Computed values

rhombohedral CaPO₃ in R3̄, #148
functional: HSE06 hybrid DFT
onset of strong absorption (10 per μm): 3.717 eV
reflectance at 589 nm: 15.81 %
refractive index at 589 nm: 2.320
extinction coefficient at 589 nm: 0.000
refractive index at 193 nm: 1.849
extinction coefficient at 193 nm: 0.888

cubic AlAgNiHf in F4̄3m, #216, cell parameters taken from TiNiAgAl
functional: WC
net moment: 0.00 μB per atom